DFT results

| compound | symmetry | system | theory | work function [eV] |
|---|---|---|---|---|
| TiV₅(100) | Cmmm | 4.3 Å thick layer | HSE06 | 4.44 |